1. Ag2HPS4 (P1): optB88-vdW (remark: doubtful: it includes the strain energy of another functional's geometry) ΔHf -0.25 eV/atom
2. monoclinic Ba₃IrO₆ (C2/m, monoclinic): DFT (r2SCAN) ΔHf -2.25 eV/atom
3. MgHgGePbP4 (I-4): hybrid DFT (HSE06) ΔHf -0.09 eV/atom
4. Y2OS2 (P21/c): r2SCAN+rVV10 ΔHf -3.05 eV/atom
5. monoclinic K₂SrZn₂Se₂S₂ (Cm, monoclinic): SevenNet-0+D3(BJ) (machine-learned potential) ΔHf -1.28 eV/atom
6. tetragonal ordered Pt₃Si₀.₂₅Ge₀.₇₅ (P4̄2m, tetragonal): hybrid DFT (HSE06) ΔHf -0.50 eV/atom
7. cubic YAuCuIn (F4̄3m, cubic): hybrid DFT (HSE06) (remark: doubtful: it includes the strain energy of another functional's geometry) ΔHf -0.60 eV/atom
8. monoclinic Fe₂Pt₄Ni₃ (C2/m, monoclinic): BEEF-vdW (remark: doubtful: it includes the strain energy of another functional's geometry) ΔHf -0.14 eV/atom
9. monoclinic Sn₂HfF₈ (C2/m, monoclinic): r2SCAN+rVV10 (remark: doubtful: it includes the strain energy of another functional's geometry) ΔHf -3.18 eV/atom
10. triclinic Ba₂Cd₂SeS₃O₁₆ (P1, triclinic): MACE-MPA-0 (machine-learned potential) ΔHf -1.83 eV/atom
11. trigonal Ti₆N₂O (P3̄1m, trigonal): SevenNet-l3i5 (machine-learned potential) ΔHf -1.43 eV/atom
12. monoclinic W₂SnS₅Te (Cm, monoclinic): vdW-DF-C09 (remark: doubtful: it includes the strain energy of another functional's geometry) ΔHf -0.57 eV/atom
13. VHfNbC3 (P3m1): DFT (r2SCAN) ΔHf -0.76 eV/atom
14. orthorhombic Sc₂Ru₃In (Cmmm, orthorhombic): PET-OMAD-S (machine-learned potential) ΔHf -0.34 eV/atom
15. Rh5Zn (P4/mmm): hybrid DFT (HSE06) (remark: doubtful: it includes the strain energy of another functional's geometry) ΔHf -0.12 eV/atom
16. tetragonal RuPtNi₂Al₄ (P4mm, tetragonal): optB86b-vdW (remark: doubtful: it includes the strain energy of another functional's geometry) ΔHf -0.74 eV/atom
17. monoclinic Mg₂IrZn₂ (C2/c, monoclinic): rMS-RPBEl (remark: doubtful: it includes the strain energy of another functional's geometry) ΔHf -0.23 eV/atom
18. tetragonal Sn₂HgS₃ (I4/mmm, tetragonal): DFT (r2SCAN) ΔHf -0.31 eV/atom
19. tetragonal NbRu₅Al₄ (P4/mmm, tetragonal): PET-OMAD-S (machine-learned potential) ΔHf -0.61 eV/atom
20. monoclinic V₃WCr (C2/m, monoclinic): hybrid DFT (HSE06) (remark: doubtful: it includes the strain energy of another functional's geometry) ΔHf 0.15 eV/atom
21. tetragonal La₂Pt₃HfGe₄ (P4̄m2, tetragonal): hybrid DFT (HSE06) ΔHf -1.08 eV/atom
22. Nb3W3Ga2 (R32): DFT-LDA (remark: doubtful: it includes the strain energy of another functional's geometry) ΔHf -0.09 eV/atom
23. trigonal Li₂ThBr₆ (P3̄1m, trigonal): r2SCAN+D3(BJ) ΔHf -2.06 eV/atom
24. BeP2 (C2/c): AM05 (remark: doubtful: it includes the strain energy of another functional's geometry) ΔHf -0.30 eV/atom